Simulation summary

LAK on r2SCAN geometries predicts that an O atom (bonded to 3 In; 3.75 Å from the defect) at an O vacancy holding two H (charge 0; as two H on metals; the missing O was bonded to 4 In; nearest metals In at 2.0 Å, In at 2.2 Å, In at 2.3 Å, In at 2.4 Å and In at 3.3 Å) in In$_2$O$_3$ in the amorphous state (remark: such values missed their lab check; a learned potential made the glass) has a quadrupole coupling C_Q of ¹⁷O of 5.85 MHz.
harmonic transition-state theory on optB88-vdW//rev-vdW-DF2 gives dissociation of adsorbed WOF$_4$ into WOF$_3$* and F* on Si-terminated WSi$_2$(112) (tetragonal phase) bearing 4.8 CH$_3$ per nm² (lateral cell area: 1.24 nm²) (remark: the same calculation in rev-vdW-DF2 missed its lab check on clean surfaces' barriers; the layer rearranges into a higher form than its reference, and a lower one may exist; may be too fast, as any rise to the separated fragments isn't counted) a log10 of the forward rate constant in s⁻¹ (200 °C) of -0.3, a log10 of the forward rate constant in s⁻¹ (300 °C) of 1.8, a log10 of the forward rate constant in s⁻¹ (400 °C) of 3.3 and a log10 of the reaction probability per collision from the gas (300 °C, if the layer doesn't block it) of -10.0.